{"compound": "ZrOTe", "space_group": "P4/nmm", "system": "2D form, 2-layer slab", "method": "HSE06+D3", "mean electron effective mass [electron masses]": 0.95}
{"compound": "Nb2Co2In", "space_group": "P4/mbm", "method": "r2SCAN", "volume [Å³ per atom]": 15.2}
{"compound": "Na3LiMn2Br4Cl4", "space_group": "Pm", "method": "GW (G0W0 from r2SCAN)", "computed band gap [eV]": 5.70}
{"compound": "KOsF6(11-20)", "space_group": "R-3", "system": "thickness t = 11.3 Å", "method": "HSE06", "computed band gap [eV]": 3.50}
{"compound": "Heusler ScCu2Ga", "space_group": "Fm-3m", "system": "(110) surface, 6.5 Å film", "method": "WC", "density of states within about 0.2 eV of the Fermi level [states/eV per atom]": 0.552}
{"compound": "H2Ti6O13", "space_group": "C2/m", "system": "neutral V_{Ti} (site 2 of 3), supercell of 42 atoms", "method": "r2SCAN+D3(BJ)", "net spin moment of the cell [μB]": 4, "largest spin moment on one atom [μB]": 0.714}
{"compound": "Nb2Pd", "space_group": "I4/mcm", "system": "(101) surface, 4.0 Å film", "method": "PET-MAD-S 1.6 (machine-learned potential)", "surface energy [J/m²]": 2.14}
{"compound": "Ba8RhPtAg2", "space_group": "P2/m", "system": "neutral V_{Ba} (next to 2 Ag and 1 Rh), supercell of 24 atoms", "method": "HSE06", "density of states within about 0.4 eV of the Fermi level [states/eV per atom]": 0.562}